First-principles data

When 2D SnSe (monolayer, SnS prototype) (at +2% strain along the zigzag axis with the other axis held, in a form with the polar displacement turned along the zigzag axis, on the polar form's lattice) is calculated with r2SCAN (remark: not checked against measurements), the total energy minus that of the polar form is 129.63 meV per 4-atom cell.

When 2D SnTe (monolayer, SnS prototype) (at -2% strain along the armchair axis with the other axis held, in a form with no polar shift, on the polar form's lattice) is calculated with PBEsol (remark: not checked against measurements; it has no polar well), the total energy minus that of the polar form is 0.00 meV per 4-atom cell.

We ran LDA on an SnS-type monolayer of GeSe (at +2% strain along the armchair axis with the other axis held, in a form with the polar displacement turned along the zigzag axis, on the polar form's lattice) (remark: not checked against measurements) and found that its total energy minus that of the polar form is 44.40 meV per 4-atom cell.

When monolayer SnS in the SnS-type structure (at +4% strain along the armchair axis with the other axis held, in a form with no polar shift, on the polar form's lattice) is calculated with HSE06 on r²SCAN+rVV10 geometries (remark: not checked against measurements), the total energy minus that of the polar form is 231.31 meV per 4-atom cell.